{"formula": "Bi₂Ga₂Hf₃Pt₄Zr", "sg": "C2, no. 5", "xc": "PET-OMAD-S (machine-learned potential)", "volume [Å^3/atom]": 20.7}
{"formula": "GaIr₃Y₂", "sg": "P6₃/mmc, no. 194", "xc": "PBEsol", "average DOS within approximately ±0.4 eV of the Fermi level [states/eV per atom]": 0.630}